DFT results

β-tin (I4$_{1}$/amd)
functional: GFN1-xTB (tight binding)
total energy with respect to the diamond structure: -642.4 meV atom⁻¹